Calculated properties

When B on Si's site next to interstitial K in α-quartz SiO2 (P3221) (charge 0, C1 symmetry) is calculated with r2SCAN meta-GGA (remark: the structure may be metastable in r2SCAN), the interatomic distance d_B–O from the defect B, averaged over 2 adjacent O atoms is 1.432 Å and the net integrated spin magnetization is 0 μ_B.